With GGA-PBEsol, we obtain for NbCuRhAl (P4mm, tetragonal) a direction-averaged ρλ of 9.778 10⁻¹⁶ Ω m², a basal-plane ρλ of 8.137 10⁻¹⁶ Ω m², an out-of-plane (c-axis) ρλ product of 16.38 10⁻¹⁶ Ω m², a Poisson's ratio (Voigt–Reuss–Hill average) of 0.290, a longitudinal wave speed c_L in a polycrystal of 6.065 km/s and a shear sound speed (polycrystalline) of 3.299 km/s.